Computed values

DFT-r2SCAN run on Ta2Li [P21/m], at 5 GPa finished: distance from lithium to the furthest atom in its first coordination sphere = 3.400 angstrom, volume change = -6.561 %
DFT-r2SCAN run on Li2O [Pnma], -1.2% biaxial strain in the (001) plane finished: distance from lithium to the furthest atom in its first coordination sphere = 2.046 angstrom, strain perpendicular to the (001) plane = 0.571 %
DFT-r2SCAN run on BrH4ILi2O2 [Pmm2], -0.5% uniaxial strain along [001] finished: distance from lithium to the furthest atom in its first coordination sphere = 2.048 angstrom, mean lateral strain ε_lat = 0.155 %
DFT-HSE06 run on Cl2LiO4Sb3 [Amm2], +1% biaxial strain in the (100) plane finished: distance from lithium to the furthest atom in its first coordination sphere = 2.067 angstrom, strain perpendicular to the (100) plane = -0.151 %
DFT-HSE06 run on AlInLi2S3Se [P1], +1.6% biaxial strain in the (001) plane finished: distance from lithium to the furthest atom in its first coordination sphere = 2.586 angstrom, strain perpendicular to the (001) plane = -1.961 %
DFT-r2SCAN run on BrH4ILiNaO2 [Pm], at 4 GPa finished: distance from lithium to the furthest atom in its first coordination sphere = 1.953 angstrom, volume change = -13.74 %
HSE06+D3 run on Cl4LiY [C2/m], +2% uniaxial strain along [010] finished: distance from lithium to the furthest atom in its first coordination sphere = 2.649 angstrom, mean lateral strain ε_lat = -0.542 %
DFT-HSE06 run on Li3O4Rh [Cmmm], +1% biaxial strain in the (010) plane finished: distance from lithium to the furthest atom in its first coordination sphere = 2.234 angstrom, strain perpendicular to the (010) plane = -0.814 %
DFT-r2SCAN run on BrClCuLi4N [Imm2], +0.5% biaxial strain in the (010) plane finished: distance from lithium to the furthest atom in its first coordination sphere = 1.994 angstrom, strain perpendicular to the (010) plane = -0.327 %
DFT-r2SCAN run on AuCaLi [Imm2], at 6 GPa finished: distance from lithium to the furthest atom in its first coordination sphere = 3.229 angstrom, volume change = -10.62 %